[DD-r2SCAN] ordered Hf0.5Zr0.5O2 (Pc), rhodium replacing hafnium, spin state with total moment 0 μB for defect charge -3 and 1 μB for defect charge -4, metastable form of the defect at charge -3 (remark: it has rearranged away from the named sites; a lower electronic state was found; one charge is never the lowest (negative U); the host also self-traps holes; such values missed their lab check): PL FWHM (0 K, hole capture, initial charge -4) = 0.49 eV
[HSE] diamond cubic Si (Fd-3m), As on Si's site next to interstitial Cl, net spin 0 μB at charge +2 and 1 μB at charge +1 (remark: one charge is never the lowest (negative U); the pair isn't bound at some charges; such values missed their lab check): 0 K emission peak width (FWHM) for capture of a CBM electron by the +2 charge state = 0.10 eV, PL FWHM (0 K, hole capture, initial charge +1) = 0.19 eV
[r²SCAN] monoclinic hafnium oxide, calcium–vacancy complex (Ca_Hf–V_O), O sublattice position coordinated by 3 Hf atoms, mean separation 2.08 Å, total spin magnetization 1 μB (charge state -1), 0 μB (charge state -2), metastable state of the -2 defect (remark: the host also self-traps holes; such values missed their lab check): PL FWHM (0 K, hole capture, initial charge -2) = 0.47 eV
[HSE] 4H-silicon carbide, silicon–oxygen complex (Si_C–O_i), at the k site of C, total magnetic moment 1 μ_B for q = +1 and 0 μ_B for q = 0 (remark: one charge is never the lowest (negative U); such values missed their lab check): 0 K emission peak width (FWHM) for capture of a CBM electron by the +1 charge state = 0.45 eV